Computed values

When V12CoSi3 (Pmmm) is calculated with DFT-r2SCAN, the interband contribution to ε2 at 3 eV is 20 and the interband contribution to ε2 at 5 eV is 10. When SrZr3N4 (P63/mmc) is calculated with DFT-r2SCAN, the interband contribution to ε2 at 3 eV is 1.8 and the interband contribution to ε2 at 5 eV is 5.4.